DFT results

formula & symmetry & system & theory & remark & result & lab value \\
\hline
VTi$_3$LaN$_5$ & Pmmn, No. 59 & - & r²SCAN & - & maximum on-site magnetic moment 0.91 μB; magnetisation μ$_{0M}$ 0.00 T; absolute spin polarisation at the Fermi level 0.00 %; min(E$_{non}$-FM) − E$_{FM}$ -56 meV per magnetic atom & - \\
Fe$_3$MnSi$_4$ & Im$\bar{3}$m, No. 229 & (110) slab, spin polarization neglected & r²SCAN & - & surface energy σ 2.15 J/m^2 & - \\
RhAsSe & P21 & neutral Se vacancy, Se-rich & r2SCAN+rVV10 & - & defect formation enthalpy ΔH$_f$ 3.69 eV & - \\
PdW$_2$Ta & P4$_2$/mmc, No. 131 & - & r²SCAN & - & ρ 16.91 g/cm³; formation energy ΔE$_{cp}$ relative to the most competing phases 344 meV/atom; cohesive energy 6.88 eV/atom; DOS at the Fermi level 1.08 per eV per atom & - \\
SnZnCa$_2$ & Fm$\bar{3}$m, No. 225 & elements: metals & r²SCAN & - & lowest formation energy of an A$_B$ + B$_A$ antisite defect pair 1.03 eV & - \\
Cr$_{18}$Si$_5$O$_{33}$(CH$_3$)$_5$(BO$_3$) & R3, No. 146 & - & r2SCAN+U+rVV10 & - & maximum on-site magnetic moment 2.39 μB; magnetisation μ$_{0M}$ 0.00 T; min(E$_{non}$-FM) − E$_{FM}$ -84 meV per magnetic atom & - \\
AgCuNa$_4$Sb$_2$ & Pmma, No. 51 & - & r2SCAN+rVV10 & - & ρ 4.24 g/cm³; formation energy ΔE$_{cp}$ relative to the most competing phases 23 meV/atom; cohesive energy 2.56 eV/atom & - \\
SnCu$_6$Si$_2$S$_9$ & Cc, No. 9 & - & r²SCAN & - & ρ 4.27 g/cm³; formation energy ΔE$_{cp}$ relative to the most competing phases 33 meV/atom; cohesive energy 3.96 eV/atom & - \\
Al2TeO6 & Pnma & - & DD-r2SCANH with spin-orbit coupling & - & computed bandgap energy 5.99 eV & - \\
K2Cd2AsI3 & P-4m2 & - & r2SCAN+rVV10 & - & ρ 4.34 g/cm³; cohesive energy 2.48 eV/atom & - \\
Si$_8$C$_6$O$_7$ & P$\bar{3}$1m, No. 162 & - & r²SCAN & - & magnetic moment per atom 0.00 μB per atom & - \\
SnS & Pca2$_1$, No. 29 & - & r2SCAN+rVV10 & - & ρ 4.63 g/cm³; formation energy ΔE$_{cp}$ relative to the most competing phases 51 meV/atom; cohesive energy 3.74 eV/atom & SnS (Pnma): density = 5.08 g/cm³ (288 to 298 K), cohesive energy = 682 kJ/mol (heats of formation) \\
Zn$_2$Pd$_2$Hf & I4/mmm, No. 139 & - & GGA-PBEsol & - & magnetic moment per atom 0.00 μB per atom & - \\
Hf$_4$ScN$_4$ & C2/m, No. 12 & - & r²SCAN & - & magnetic moment per atom 0.00 μB per atom & - \\
ordered K$_{1.2}$Li$_{0.8}$O & P222$_1$, No. 17 & (100) slab & HSE06, as a correction to r2SCAN & the crystal distorts in a learned potential & HSE06 ionization potential of the most stable surface 1.99 eV; HSE06 electron affinity -0.64 eV & - \\
ordered inverse spinel In$_2$MgO$_4$ & P4$_1$22, No. 91 & - & r²SCAN & - & ρ 6.03 g/cm³; formation energy ΔE$_{cp}$ relative to the most competing phases 27 meV/atom; cohesive energy 4.70 eV/atom & - \\
ordered InAs$_{0.25}$P$_{0.75}$ & P6$_3$mc, No. 186 & - & r2SCAN+rVV10 & - & ρ 4.98 g/cm³; formation energy ΔE$_{cp}$ relative to the most competing phases 8 meV/atom; cohesive energy 3.38 eV/atom & - \\
In$_3$Hf$_2$Sc$_7$Sr$_2$C$_3$O$_2$ & P4mm, No. 99 & - & r²SCAN & - & V/N 19.4 A^3/atom & - \\
TiCu$_3$LiTe$_4$ & P$\bar{4}$3m, No. 215 & - & r²SCAN & - & modulus of rigidity (G) 17 GPa; Young's modulus of elasticity 45 GPa & - \\
CsMg6Hf11Cd3ZnB30 & P31m & - & r²SCAN & - & magnetic moment per atom 0.00 μB per atom & - \\
AlRu$_6$Ti$_3$Si$_2$ & C2/m, No. 12 & (110) slab & r²SCAN & - & surface energy σ 2.90 J/m^2 & - \\
Pt$_2$Bi$_2$O$_7$ pyrochlore & - & - & r²SCAN & - & ρ 10.78 g/cm³; formation energy ΔE$_{cp}$ relative to the most competing phases 10 meV/atom; cohesive energy 4.21 eV/atom & - \\
Zr$_2$Pb$_2$O$_7$ & Imma, No. 74 & spin polarization neglected & r²SCAN & - & V/N 14.0 A^3/atom & - \\
Zr$_2$ZnN$_2$Se$_2$ & R3m, No. 160 & - & r²SCAN & - & V/N 17.3 A^3/atom & - \\
ordered Hf$_{1.5}$Zr$_{0.5}$Si & Cmmm, No. 65 & - & r²SCAN & - & ρ 10.08 g/cm³; formation energy ΔE$_{cp}$ relative to the most competing phases 3 meV/atom; cohesive energy 6.48 eV/atom; DOS at the Fermi level 0.40 per eV per atom & - \\
V$_3$Sr$_2$O$_9$ & Cc, No. 9 & - & r2SCAN+U & - & ρ 4.23 g/cm³; formation energy ΔE$_{cp}$ relative to the most competing phases -6 meV/atom & - \\
Sn$_3$Ca$_2$O$_8$ & C2/m, No. 12 & - & r²SCAN & - & V/N 13.9 A^3/atom & - \\
Ti$_7$Zr$_4$SbO$_{24}$ & P1, No. 1 & - & r²SCAN & - & V/N 10.8 A^3/atom & - \\
Ta$_2$O$_5$ & I4/m, No. 87 & (110) slab & r²SCAN & - & VBM depth below vacuum 7.31 eV & - \\
Cu$_5$O$_5$N & P$\bar{1}$, No. 2 & - & r2SCAN+U+rVV10 & - & ρ 5.46 g/cm³; formation energy ΔE$_{cp}$ relative to the most competing phases 102 meV/atom & - \\
Al$_3$CaTlSi$_5$O$_{16}$ & P$\bar{1}$, No. 2 & - & r2SCAN+rVV10 & - & heat of formation -3.06 eV/atom & - \\
PdSnTe & R3 & (11-23) surface & r²SCAN & - & surface energy σ 0.75 J/m^2 & - \\